Simulation summary

With rev-vdW-DF2, we obtain for the reaction Al(CH3CH(CH2)CH3)2* + RuF5* → Al(CH3CH(CH2)CH3)2F* + RuF4* on Al/Ru-terminated RuAl(110) a Ru-F bond length in the transition state (breaking bond) of 2.33 Å, an Al-F separation at the saddle point for the nascent bond of 2.53 Å, a modulus of the imaginary harmonic frequency of the transition structure on a rigid slab of 122 cm⁻¹, a net atomic Bader charges summed over the adsorbate in the transition state of -1.80 e and a change in forward activation energy on including zero-point energy of -0.03 eV.